DFT results

gas-phase reaction GaMe2(nBu) → GaHMe2 + C4H8, C4H8: 1-butene
functional: ωB97M-V//PBE0-D3(BJ)
remark: not checked against measurements
reaction enthalpy at 298 K: 105.2 kJ/mol
Gibbs energy of reaction at 298 K and 1 bar: 55 kJ/mol
Gibbs energy of reaction at 500 K and 1 bar: 19 kJ/mol
Gibbs energy of reaction at 700 K and 1 bar: -17 kJ/mol

gas-phase reaction Al(N(CH3)2)2(acac) → Al(CH3C(O)CHC(CH2)O)(N(CH3)2) + HN(CH3)2, acac: acetylacetonate
functional: r²SCAN+rVV10//PBE0-D3(BJ)
remark: not checked against measurements
reaction enthalpy at 298 K: 190.6 kJ/mol

gas-phase oxidative addition Ru(dmbd)(CO)2 + CH3OH → RuH(CH3O)(dmbd)(CO)2, dmbd: 2,3-dimethylbutadiene
functional: r²SCAN-D4//ωB97X-D3(BJ)
remark: the same calculation in ωB97M-V missed its lab check on transition metals' reaction enthalpies; a species has a lower, rearranged form; the path may end in a higher isomer of the product
reaction enthalpy at 298 K: 0.0 kJ/mol

gas-phase insertion pathway from SnCl₄ + SiH₂ to Sn(SiH₂Cl)Cl₃
functional: r²SCAN-D4//ωB97X-D3(BJ)
reaction enthalpy at 298 K: -296.4 kJ/mol

gas-phase reaction Al(CH3CH(CH3)O)(CH3)2 + cyclo[OSiH2OSiH2] → Al(OSiH2OSiH2CH3)(CH3CH(CH3)O)(CH3), second reactant: a molecular model of a siloxane ring of two Si; surface modeled: silica
functional: PBE0-D3(BJ)//ωB97X-D3(BJ)
remark: not checked against measurements; the new group bends back onto the metal, which a surface may not allow
reaction enthalpy at 298 K: -198.0 kJ/mol

gas-phase reaction Ru(C2H5)Cp(CO) + SiF(OH)(OSiH3)2 → RuH(OSiF(OSiH3)2)(C2H5)Cp(CO), second reactant: a molecular model of a silanol beside a fluoride; surface modeled: silica
functional: ωB97M-V//ωB97X-D3(BJ)
remark: not checked against measurements; a species has a lower, rearranged form
reaction enthalpy at 298 K: 18.3 kJ/mol
Gibbs energy of reaction at 100 °C and 1 bar: 96.8 kJ/mol
Gibbs energy of reaction at 200 °C and 1 bar: 118.5 kJ/mol
Gibbs energy of reaction at 300 °C and 1 bar: 140.2 kJ/mol
Gibbs energy of reaction at 400 °C and 1 bar: 161.9 kJ/mol

gas-phase insertion pathway from MoOCl₄ + SiF₂ to MoO(SiClF₂)Cl₃
functional: PBE0-D3(BJ)//ωB97X-D3(BJ)
remark: the same calculation in ωB97M-V missed its lab check on transition metals' reaction enthalpies
reaction enthalpy at 298 K: -204.5 kJ/mol

vapor-phase ligand exchange between WO₂Cl₂ and SiH₃N(CH₃)₂ giving WO₂(N(CH₃)₂)Cl and SiH₃Cl
functional: CCSD(T)//ωB97X-D3(BJ)
remark: not checked against measurements
reaction enthalpy at 298 K: -36.7 kJ/mol

gas-phase reaction TaCl5 + H2O → TaCl4(OH) + HCl
functional: CCSD(T)//PBE0-D3(BJ)
remark: not checked against measurements
reaction enthalpy at 298 K: -9.3 kJ/mol

gas-phase reaction Se(OiPr)2 + H2O → Se(OH)(OiPr) + iPrOH
functional: r²SCAN-D4//PBE0-D3(BJ)
remark: not checked against measurements
reaction enthalpy at 298 K: 16.5 kJ/mol

gas-phase ligand exchange Ni(CH2CHCH2)Cp + Al(CH3)3 → Ni(CH2CHCH2)(CH3) + Al(CH3)2Cp
functional: PW6B95-D3(BJ)//ωB97X-D3(BJ)
remark: not checked against measurements
reaction enthalpy at 298 K: 130.6 kJ/mol

the gas-phase reaction SiCl3CH3 → SiCl2CH3 + Cl
functional: CCSD(T)//PBE0-D3(BJ)
remark: not checked against measurements
reaction enthalpy at 298 K: 464.1 kJ/mol

gas-phase reaction AlEt2Cl + H2O → AlEt2(OH) + HCl
functional: CCSD(T)//PBE0-D3(BJ)
remark: not checked against measurements
reaction enthalpy at 298 K: 29.4 kJ/mol

gas-phase reaction SiF2I2 → SiF2I + I
functional: r²SCAN+rVV10//PBE0-D3(BJ)
reaction enthalpy at 298 K: 296.8 kJ/mol

the gas-phase reaction Al(CH3CH(CH2)CH3)2Br → Al(CH3CH(CH2)CH3)(CH3)Br + CH3CHCH2
functional: CCSD(T)//PBE0-D3(BJ)
remark: not checked against measurements
reaction enthalpy at 298 K: 78.4 kJ/mol

gas-phase ligand exchange Cu(Me-amd) + AlH3 → CuH + AlH2(Me-amd), Me-amd: N,N'-dimethylacetamidinate
functional: PW6B95-D3(BJ)//ωB97X-D3(BJ)
remark: not checked against measurements
reaction enthalpy at 298 K: -154.7 kJ/mol

gas-phase reaction Al(C2H5)2(CH3O) → Al(C2H5)(CH3O) + C2H5
functional: CCSD(T)//PBE0-D3(BJ)
remark: not checked against measurements
reaction enthalpy at 298 K: 319.2 kJ/mol

gas-phase reaction HfCp2Me2 + H2O → HfCpMe2(OH) + CpH
functional: r²SCAN-D4//PBE0-D3(BJ)
remark: not checked against measurements
reaction enthalpy at 298 K: 12.6 kJ/mol

gas-phase reaction MoOI4 → MoOI3 + I
functional: PBE0-D3(BJ)
remark: not checked against measurements
reaction enthalpy at 298 K: 87.0 kJ/mol
reaction entropy at 298 K and 1 bar: 138 J/(mol K)

gas-phase reaction CH3NCHC(CH2)OH → CH2C(OH)CHN + CH3
functional: r²SCAN+rVV10//PBE0-D3(BJ)
reaction enthalpy at 298 K: 308.6 kJ/mol

protolytic cleavage of a ligand from TiF₄ by CH₃CH(CH₃)OH yielding Ti(CH₃CH(CH₃)O)F₃ and HF in the gas phase
functional: r²SCAN-D4//ωB97X-D3(BJ)
remark: the same calculation in ωB97M-V missed its lab check on transition metals' reaction enthalpies
reaction enthalpy at 298 K: 18.7 kJ/mol

gas-phase protolysis Pt(MeCp)(CH3)3 + CH3OH → Pt(CH3O)(MeCp)(CH3)2 + CH4
functional: PBE0-D3(BJ)//ωB97X-D3(BJ)
remark: the same calculation in ωB97M-V missed its lab check on transition metals' reaction enthalpies
reaction enthalpy at 298 K: 24.2 kJ/mol

gas-phase reaction Cd(OMe)2 → CdH(OMe) + HCHO
functional: r²SCAN-D4//PBE0-D3(BJ)
remark: not checked against measurements
reaction enthalpy at 298 K: 74.0 kJ/mol

the gas-phase reaction In(NEt2)3 → InH(NEt2)2 + EtN=CHMe
functional: ωB97M-V//PBE0-D3(BJ)
remark: not checked against measurements
reaction enthalpy at 298 K: 74.7 kJ/mol
Gibbs energy of reaction at 298 K and 1 bar: 15 kJ/mol
Gibbs energy of reaction at 500 K and 1 bar: -29 kJ/mol
Gibbs energy of reaction at 700 K and 1 bar: -73 kJ/mol